First-principles data

rev-vdW-DF2 gives the band of the O-H stretch of OH bonded to Hf (the 3rd highest in wavenumber of 3 such; one mode per cell) at the reacting site after the step O-Hf(NEtMe)(OH)2* + H2O → O-Hf(OH)3* + HNEtMe (earlier: Hf(NEtMe)4 binds at O-H and loses NEtMe as HNEtMe, then H2O replaces the grafted group's NEtMe with OH, releasing HNEtMe (twice)) on low-cristobalite SiO2(101) (single-silanol coverage: 4.9 nm⁻²) (1.6 nm² cell) (remark: such values missed their lab check in r2SCAN+rVV10; the product may have lower forms) a harmonic wavenumber of 3683 cm-1.